First-principles data

HSE06 on r²SCAN geometries gives an O atom (bonded to 1 In and 2 Ga; 3.43 Å from the defect) at an O vacancy (charge +2; the missing O was bonded to 1 In, 2 Ga and 1 Zn; nearest metals Ga at 1.9 Å, Zn at 2.2 Å, In at 2.3 Å, Ga at 2.4 Å and Ga at 3.5 Å) in amorphous multicomponent oxide with In, Ga and Zn cations in a mole ratio of 1:4:1 (remark: such values missed their lab check; a learned potential made the glass; includes a lasting rearrangement of the glass) an electric quadrupole coupling constant C_Q of the O-17 nucleus of 5.49 MHz.